Relaxed structures from a DFT study of interstitial H in amorphous In-Ta oxide (In:Ta = 5:1)

They can include metastable forms and reference structures, such as a clean host or a free molecule. Learned potentials proposed many of the starting structures, and made any amorphous part.

A periodic cell (HIn50O100Ta10, charge -1), relaxed in r2SCAN:
161
Lattice="12.8023 0 0 0 12.8023 0 0 0 12.8023" pbc="T T T"
O 5.76 1.469 0.095
O 2.108 3.138 0.139
In 10.681 5.8 0.216
O 4.827 9.719 0.185
O 11.478 0.915 0.265
In 7.777 2.017 0.348
O 2.924 0.673 0.375
In 0.751 1.43 0.379
Ta 4.093 2.181 0.355
O 12.013 4.128 0.381
In 2.457 5.255 0.687
O 8.62 5.712 0.672
O 2.492 10.754 0.707
O 9.597 2.948 1.044
O 8.939 0.232 1.142
In 5.8 5.139 1.248
O 0.534 6.146 1.21
In 7.574 7.654 1.22
O 6.407 11.563 1.239
O 2.976 8.009 1.356
O 12.793 10.608 1.53
O 9.498 8.197 1.793
O 6.99 3.424 1.866
In 0.884 8.054 1.997
In 10.765 9.911 1.989
In 10.541 1.405 2.113
O 4.34 2.481 2.225
O 3.939 5.608 2.214
O 0.935 0.355 2.321
Ta 12.631 4.509 2.251
O 10.83 5.5 2.341
In 4.93 10.465 2.292
Ta 1.695 11.43 2.294
In 8.898 4.324 2.444
H 6.525 6.282 2.402
O 12.366 2.58 2.489
O 1.686 4.264 2.518
O 6.307 8.78 2.488
In 7.952 11.913 2.674
O 11.931 8.444 3.059
O 3.449 11.757 3.087
O 7.802 1.062 3.444
O 9.52 10.787 3.361
In 6.132 2.221 3.47
In 10.111 7.186 3.542
In 3.482 3.966 3.606
In 3.701 7.232 3.578
O 8.28 5.808 3.671
O 1.387 10.191 3.685
O 1.656 7.454 3.884
O 10.497 0.627 4
O 4.201 9.268 4.005
O 6.496 10.931 4.002
In 0.655 1.585 4.096
O 9.743 3.12 4.068
O 12.521 4.98 4.14
O 5.479 3.917 4.403
Ta 6.473 8.864 4.412
O 2.562 2.354 4.463
O 8.173 8.285 4.671
O 5.544 7.177 4.828
Ta 9.073 1.393 5.045
In 6.771 5.429 5.028
O 3.268 5.504 5.053
In 12.754 9.078 5.088
In 2.955 10.611 5.128
O 1.55 0.003 5.336
O 5.598 1.089 5.289
In 1.215 5.85 5.28
O 10.589 8.668 5.295
O 11.907 11.017 5.295
In 11.001 4.148 5.399
O 10.321 6.182 5.403
O 12.505 2.617 5.547
In 9.864 10.763 5.526
In 3.482 0.928 5.583
O 8.413 12.391 5.65
O 7.783 2.719 5.733
In 6.286 11.844 5.975
O 5.982 9.589 6.157
O 0.313 7.382 6.264
O 4.149 11.863 6.261
Ta 9.446 7.559 6.488
O 10.124 1.623 6.642
O 7.854 6.467 6.552
O 1.507 10.08 6.57
In 0.216 11.974 6.721
In 6.069 2.622 6.833
O 5.784 4.736 6.994
O 8.893 9.409 7.031
O 3.903 2.458 7.086
O 1.546 4.684 7.069
In 3.621 4.741 7.106
In 4.927 8.301 7.337
O 11.565 4.42 7.41
In 0.357 2.993 7.466
O 10.611 11.767 7.681
O 3.734 6.748 7.813
O 12.451 0.95 7.881
O 11.768 9.165 7.958
O 10.167 6.874 8.072
In 12.378 7.063 8.09
O 6.559 11.496 8.071
In 7.045 5.817 8.329
Ta 10.329 0.882 8.381
O 3.845 9.653 8.459
O 6.557 7.931 8.602
O 8.515 0.835 8.719
In 7.7 9.821 8.671
In 1.811 9.802 8.765
O 0.405 11.377 8.821
In 3.722 1.714 9.027
O 5.901 2.442 9.014
O 1.634 2.272 9.086
O 8.399 4.388 9.062
Ta 11.239 10.494 9.089
In 10.489 4.759 9.151
In 4.904 11.235 9.268
O 10.714 2.474 9.396
O 1.303 7.827 9.377
O 3.234 12.553 9.431
O 3.416 4.488 9.466
O 12.226 5.88 9.772
In 2.976 6.544 9.75
O 9.5 9.979 9.813
In 0.322 0.593 9.879
In 7.934 2.435 9.86
O 6.045 5.72 10.138
O 11.046 12.501 10.114
O 6.314 9.847 10.405
In 5.164 3.912 10.644
O 12.134 9.64 10.565
In 1.795 3.575 10.815
O 8.348 7.354 10.772
In 6.181 7.785 10.843
O 3.773 2.298 11.045
O 2.546 10.12 10.966
O 0.113 2.292 11.24
In 0.18 7.254 11.2
O 3.939 7.732 11.215
O 10.05 4.66 11.259
O 5.085 11.887 11.327
In 8.001 5.401 11.447
O 1.822 5.682 11.446
O 9.098 1.65 11.484
O 7.084 3.493 11.542
In 9.572 8.866 11.643
O 7.939 11.905 11.551
In 3.016 12.111 11.588
O 0.89 12.426 11.7
In 10.896 2.784 11.886
In 9.906 12.496 12.036
O 11.169 7.588 12.188
In 0.051 10.53 12.247
Ta 6.57 10.924 12.19
Ta 3.168 8.967 12.472
O 6.297 6.681 12.633
O 1.075 8.608 12.588
O 7.684 9.345 12.635
O 4.463 4.201 12.722
O 10.577 10.534 12.708

A periodic cell (HIn50O100Ta10, charge -1), relaxed in HSE06:
161
Lattice="12.8023 0 0 0 12.8023 0 0 0 12.8023" pbc="T T T"
O 5.779 1.479 0.082
O 2.115 3.117 0.112
In 10.697 5.782 0.218
O 4.807 9.731 0.202
O 2.953 0.675 0.328
O 11.492 0.928 0.27
In 0.776 1.4 0.337
Ta 4.116 2.182 0.335
In 7.786 2.032 0.352
O 12.014 4.112 0.406
In 2.43 5.206 0.676
O 8.648 5.713 0.667
O 2.443 10.757 0.696
O 9.597 2.948 1.064
O 8.939 0.246 1.151
In 5.785 5.131 1.242
O 0.556 6.116 1.241
In 7.587 7.634 1.231
O 6.436 11.535 1.247
O 2.964 8.041 1.371
O 12.767 10.663 1.533
O 9.498 8.199 1.814
O 6.993 3.427 1.861
In 0.89 8.017 2.003
In 10.762 9.91 1.986
In 10.547 1.403 2.106
O 4.35 2.484 2.202
O 3.902 5.597 2.184
O 0.976 0.385 2.305
Ta 12.629 4.486 2.271
O 10.841 5.494 2.343
In 4.949 10.453 2.292
Ta 1.682 11.438 2.293
In 8.896 4.324 2.449
H 6.492 6.271 2.397
O 1.677 4.196 2.505
O 6.325 8.771 2.485
O 12.325 2.584 2.552
In 7.959 11.92 2.686
O 11.949 8.457 3.041
O 3.447 11.721 3.047
O 9.52 10.786 3.353
O 7.765 1.056 3.458
In 6.114 2.222 3.467
In 10.135 7.173 3.522
In 3.481 3.967 3.596
O 8.274 5.822 3.641
In 3.695 7.218 3.552
O 1.362 10.229 3.704
O 1.668 7.458 3.888
O 10.44 0.634 3.978
O 4.196 9.25 3.979
O 6.493 10.913 4.006
In 0.693 1.616 4.095
O 9.711 3.138 4.112
O 12.539 4.996 4.148
O 2.604 2.34 4.447
O 5.485 3.931 4.37
Ta 6.444 8.845 4.408
O 5.537 7.145 4.745
O 8.134 8.276 4.712
Ta 9.049 1.396 5.046
In 6.768 5.435 4.997
O 3.252 5.493 5.043
In 12.737 9.095 5.083
In 2.963 10.573 5.109
O 5.585 1.097 5.302
In 1.216 5.873 5.295
O 10.573 8.658 5.262
O 1.531 0.051 5.363
In 11.017 4.147 5.395
O 10.311 6.175 5.378
O 11.883 11.007 5.351
O 12.521 2.625 5.545
In 9.843 10.752 5.513
In 3.482 0.924 5.598
O 8.4 12.375 5.641
O 7.761 2.69 5.76
In 6.277 11.832 5.96
O 5.911 9.551 6.14
O 4.147 11.848 6.198
O 0.299 7.405 6.26
Ta 9.418 7.551 6.442
O 7.847 6.425 6.538
O 10.108 1.592 6.639
O 1.524 10.096 6.57
In 0.227 11.98 6.727
In 6.051 2.627 6.839
O 5.76 4.734 6.986
O 8.896 9.401 7.02
O 3.897 2.45 7.099
O 1.552 4.678 7.057
In 3.615 4.763 7.109
O 11.55 4.385 7.41
In 4.921 8.328 7.414
In 0.358 2.994 7.46
O 10.594 11.776 7.726
O 3.736 6.763 7.84
O 12.44 0.956 7.892
O 10.156 6.893 8.02
O 11.781 9.207 7.984
O 6.56 11.44 8.047
In 12.344 7.134 8.084
In 7.039 5.8 8.315
Ta 10.319 0.887 8.381
O 3.843 9.686 8.498
O 6.582 7.925 8.603
O 8.514 0.848 8.743
In 7.729 9.801 8.674
In 1.81 9.817 8.763
O 0.418 11.396 8.82
In 3.728 1.726 9.031
O 5.915 2.467 9.012
O 1.635 2.273 9.085
O 8.414 4.412 9.075
In 10.499 4.766 9.146
Ta 11.244 10.525 9.118
In 4.946 11.236 9.291
O 10.703 2.472 9.397
O 1.309 7.847 9.38
O 3.302 12.566 9.439
O 3.415 4.511 9.48
O 12.191 5.948 9.742
In 2.966 6.556 9.773
O 9.515 9.965 9.821
In 0.299 0.612 9.88
In 7.954 2.458 9.863
O 6.055 5.727 10.125
O 11.048 12.506 10.137
O 6.339 9.826 10.413
In 5.18 3.927 10.633
O 12.145 9.672 10.59
In 1.813 3.571 10.803
O 8.363 7.348 10.787
In 6.205 7.77 10.854
O 3.797 2.321 11.03
O 2.534 10.122 10.984
O 0.115 2.302 11.233
In 0.169 7.284 11.18
O 3.933 7.737 11.235
O 10.076 4.65 11.259
O 5.103 11.855 11.339
O 1.795 5.671 11.441
O 9.103 1.657 11.5
O 7.1 3.51 11.53
In 8.027 5.403 11.451
O 7.95 11.879 11.575
In 3.032 12.102 11.57
In 9.579 8.86 11.653
O 0.904 12.436 11.68
In 10.903 2.781 11.894
In 9.902 12.499 12.057
O 11.167 7.568 12.186
Ta 6.585 10.897 12.204
In 0.077 10.54 12.266
Ta 3.155 8.976 12.485
O 6.323 6.661 12.633
O 1.064 8.597 12.597
O 7.686 9.318 12.64
O 4.47 4.193 12.71
O 10.567 10.53 12.716

A periodic cell (HIn50O100Ta10, charge -1), relaxed in r2SCAN:
161
Lattice="12.8023 0 0 0 12.8023 0 0 0 12.8023" pbc="T T T"
O 5.744 1.499 0.13
In 10.659 5.812 0.132
O 6.205 6.816 0.102
O 4.923 9.647 0.08
O 2.112 3.113 0.216
O 11.474 0.942 0.302
In 7.796 1.975 0.31
O 12.03 4.176 0.343
In 0.75 1.402 0.446
Ta 4.062 2.156 0.416
O 2.988 0.56 0.5
O 8.578 5.709 0.548
In 2.588 5.366 0.667
O 9.599 2.992 0.998
O 3.018 7.516 1.029
O 8.952 0.251 1.15
O 0.45 6.215 1.142
In 6.056 5.069 1.215
O 2.783 10.423 1.205
O 6.354 11.608 1.214
In 7.69 7.711 1.315
O 0.124 10.794 1.524
O 9.653 8.21 1.803
O 7.022 3.305 1.854
In 1.107 8.004 2.012
In 10.897 10.01 1.966
In 10.532 1.492 2.126
Ta 12.671 4.592 2.172
O 10.759 5.476 2.242
O 4.324 2.527 2.267
O 4.274 5.549 2.283
In 4.868 10.54 2.271
O 0.967 0.415 2.385
In 8.865 4.394 2.408
H 4.235 6.506 2.431
O 6.384 8.896 2.438
O 12.426 2.683 2.468
O 1.769 4.523 2.518
Ta 1.791 11.486 2.48
In 7.952 11.868 2.629
O 7.367 5.804 2.942
O 12.133 8.574 2.99
O 9.588 10.813 3.341
O 3.475 11.988 3.316
In 6.117 2.15 3.443
In 10.536 7.237 3.434
O 7.824 1.016 3.456
In 3.497 4.018 3.673
O 1.425 10.31 3.869
O 10.611 0.747 4.022
O 9.636 3.173 3.98
O 12.391 5.204 4.038
O 1.644 7.479 3.978
O 4.245 9.411 3.955
O 6.541 10.979 3.987
In 0.612 1.615 4.123
Ta 6.449 8.884 4.364
O 2.535 2.398 4.454
O 5.472 3.798 4.498
O 8.146 8.22 4.596
O 5.516 7.201 4.66
In 6.623 5.468 4.932
Ta 9.063 1.354 5.037
O 9.88 6.027 5.019
In 3.43 7.627 5.033
In 0.062 9.059 5.128
O 3.179 5.44 5.22
O 10.68 8.486 5.232
O 5.599 1.051 5.257
In 10.908 4.167 5.316
In 3.073 10.598 5.304
O 11.903 10.938 5.333
O 1.482 0.102 5.41
In 1.083 5.661 5.367
In 3.47 0.906 5.499
O 12.591 2.877 5.477
In 9.879 10.712 5.503
O 8.485 12.382 5.661
O 7.817 2.63 5.794
In 6.313 11.825 5.97
O 6.066 9.611 6.13
O 0.346 7.336 6.298
Ta 9.314 7.509 6.287
O 4.179 11.931 6.414
O 7.738 6.378 6.475
O 10.196 1.669 6.591
O 1.506 10.139 6.676
In 0.204 11.96 6.747
In 6.025 2.62 6.771
O 8.905 9.35 6.931
O 5.711 4.695 6.988
O 3.873 2.43 7.067
O 1.479 4.682 7.228
In 3.565 4.661 7.248
O 11.478 4.458 7.314
In 4.738 8.42 7.37
In 0.254 3.003 7.5
O 10.627 11.801 7.685
O 10.135 6.844 7.833
O 12.447 0.969 7.857
O 3.919 6.597 8.038
O 11.783 9.252 7.959
In 12.322 7.193 8.117
O 6.655 11.473 8.063
Ta 10.332 0.926 8.326
In 6.844 5.862 8.301
O 8.512 0.918 8.643
O 6.466 7.953 8.574
In 7.702 9.721 8.62
O 3.84 9.714 8.7
In 1.804 9.87 8.863
O 0.413 11.445 8.883
In 3.69 1.755 9.025
O 5.872 2.465 9.023
O 1.595 2.269 9.117
O 8.331 4.493 9.097
In 10.454 4.808 9.07
Ta 11.238 10.553 9.128
O 10.758 2.522 9.319
In 4.999 11.318 9.252
O 1.306 7.876 9.442
O 3.276 12.575 9.415
O 3.404 4.376 9.57
In 7.908 2.462 9.827
O 12.128 5.994 9.757
In 2.935 6.5 9.806
O 9.503 9.968 9.778
In 0.307 0.631 9.894
O 11.044 12.541 10.115
O 6.062 5.727 10.26
O 6.405 9.838 10.431
O 12.153 9.7 10.586
In 5.159 3.872 10.712
O 8.304 7.405 10.814
In 1.785 3.533 10.886
In 6.162 7.793 10.949
O 3.738 2.197 11.114
O 3.954 7.782 11.142
O 10.084 4.654 11.192
O 2.473 10.227 11.192
O 0.096 2.297 11.285
In 8.056 5.379 11.289
In 0.191 7.283 11.251
O 5.144 11.913 11.31
O 9.119 1.663 11.434
O 1.789 5.666 11.449
In 3.097 12.246 11.53
O 7.095 3.482 11.557
In 9.585 8.918 11.648
O 7.977 11.931 11.572
O 0.957 12.506 11.734
In 10.898 2.799 11.887
In 9.941 12.519 12.05
O 11.147 7.61 12.142
In 0.164 10.575 12.25
Ta 6.613 10.914 12.184
Ta 3.234 8.932 12.487
O 1.088 8.66 12.67
O 7.79 9.407 12.712
O 10.653 10.577 12.708
O 4.472 4.213 12.767

A periodic cell (HIn50O100Ta10, charge -1), relaxed in HSE06:
161
Lattice="12.8023 0 0 0 12.8023 0 0 0 12.8023" pbc="T T T"
O 5.756 1.513 0.125
In 10.692 5.798 0.147
O 6.252 6.776 0.099
O 4.9 9.641 0.115
O 2.113 3.1 0.189
O 11.482 0.946 0.303
In 7.799 1.994 0.323
O 3.008 0.575 0.445
In 0.767 1.381 0.422
Ta 4.078 2.17 0.396
O 12.026 4.153 0.368
In 2.564 5.343 0.643
O 8.629 5.717 0.554
O 9.601 2.99 1.023
O 2.998 7.477 1.01
O 8.943 0.269 1.158
In 6.04 5.062 1.232
O 0.435 6.195 1.165
O 2.727 10.35 1.22
O 6.388 11.566 1.216
In 7.706 7.69 1.33
O 0.106 10.81 1.522
O 9.659 8.213 1.826
O 7.022 3.318 1.858
In 1.107 7.976 2.004
In 10.892 10.01 1.961
In 10.541 1.487 2.115
O 4.33 2.543 2.248
Ta 12.675 4.571 2.186
O 10.78 5.47 2.268
O 4.267 5.556 2.274
H 4.175 6.515 2.346
In 4.879 10.523 2.255
O 1.002 0.416 2.372
In 8.873 4.396 2.414
O 6.398 8.873 2.443
O 12.422 2.67 2.491
O 1.776 4.495 2.488
Ta 1.796 11.474 2.484
In 7.956 11.889 2.643
O 7.377 5.8 2.938
O 12.152 8.587 2.986
O 3.499 11.968 3.205
O 9.587 10.818 3.327
In 10.565 7.248 3.424
O 7.774 1.021 3.473
In 6.091 2.164 3.452
In 3.496 4.036 3.665
O 4.257 9.413 3.936
O 1.428 10.357 3.913
O 10.525 0.748 3.993
O 9.596 3.203 4.028
O 1.662 7.485 3.965
O 6.553 10.974 3.987
In 0.668 1.636 4.108
O 12.439 5.15 4.06
Ta 6.441 8.898 4.362
O 2.574 2.404 4.451
O 5.472 3.829 4.481
O 8.124 8.216 4.615
O 5.519 7.211 4.669
In 6.616 5.487 4.917
Ta 9.028 1.362 5.042
O 9.95 6.055 5.017
In 3.445 7.625 5.016
In 0.043 9.1 5.129
O 3.176 5.452 5.212
O 10.666 8.521 5.207
O 5.578 1.077 5.28
In 10.928 4.158 5.314
In 3.087 10.537 5.332
O 1.482 0.152 5.443
In 1.096 5.716 5.371
O 11.881 10.96 5.375
In 3.466 0.925 5.543
O 12.547 2.796 5.478
In 9.859 10.715 5.484
O 8.463 12.374 5.653
O 7.789 2.612 5.826
In 6.304 11.825 5.963
O 6.037 9.616 6.119
O 0.318 7.368 6.286
Ta 9.316 7.51 6.255
O 7.774 6.329 6.449
O 4.173 11.922 6.352
O 10.16 1.629 6.6
O 1.49 10.158 6.681
In 6.009 2.649 6.788
In 0.207 11.984 6.753
O 8.908 9.348 6.918
O 5.692 4.721 7.005
O 3.871 2.446 7.094
O 1.477 4.652 7.175
O 11.471 4.417 7.315
In 3.554 4.69 7.258
In 4.729 8.422 7.375
In 0.26 2.985 7.473
O 10.611 11.809 7.728
O 10.134 6.857 7.8
O 12.432 0.975 7.881
O 3.832 6.634 8.028
O 11.79 9.277 7.99
In 12.286 7.231 8.099
O 6.64 11.437 8.057
Ta 10.316 0.925 8.339
In 6.889 5.857 8.289
O 6.474 7.94 8.534
In 7.709 9.704 8.605
O 8.508 0.917 8.689
O 3.823 9.734 8.68
In 1.787 9.866 8.834
O 0.419 11.457 8.885
In 3.704 1.77 9.041
O 5.884 2.496 9.027
O 1.602 2.264 9.121
O 8.358 4.501 9.108
In 10.474 4.791 9.073
Ta 11.233 10.575 9.151
O 10.738 2.516 9.332
In 5.02 11.286 9.279
O 1.298 7.894 9.443
O 3.346 12.592 9.428
O 3.401 4.407 9.577
O 12.109 6.031 9.724
In 7.918 2.48 9.839
In 2.925 6.52 9.825
O 9.506 9.95 9.775
In 0.29 0.64 9.903
O 11.042 12.54 10.142
O 6.084 5.733 10.235
O 6.41 9.801 10.433
O 12.151 9.725 10.609
In 5.172 3.903 10.703
O 8.31 7.39 10.804
In 1.793 3.53 10.875
In 6.179 7.767 10.956
O 3.77 2.239 11.103
O 10.112 4.648 11.199
In 0.17 7.312 11.217
O 3.965 7.779 11.155
O 2.486 10.222 11.214
O 0.096 2.299 11.282
In 8.085 5.382 11.307
O 5.154 11.866 11.326
O 1.76 5.661 11.437
O 9.114 1.668 11.46
In 3.108 12.23 11.514
O 7.106 3.505 11.554
In 9.583 8.905 11.642
O 7.986 11.888 11.592
O 0.967 12.499 11.723
In 10.9 2.792 11.895
O 11.137 7.59 12.129
In 9.93 12.519 12.07
Ta 6.624 10.877 12.194
In 0.172 10.575 12.265
Ta 3.219 8.923 12.499
O 1.078 8.642 12.659
O 7.785 9.359 12.702
O 10.631 10.571 12.718
O 4.471 4.221 12.759
